Computed values

Crystal & System & Functional & Remark & d_min(O_molecule–H_surface) [Å] & net Bader charge of the adsorbed molecule [e] \\
\hline
model SiOCH: methylated a-SiO2, 2.8 Si-CH3 nm⁻², 1.4 OH nm⁻² & acetone adsorbed, 1.45 nm² of surface per supercell & r2SCAN+rVV10 & one patch of a glass that a learned potential made; the slab may have a lower form & 1.70 & 0.03 \\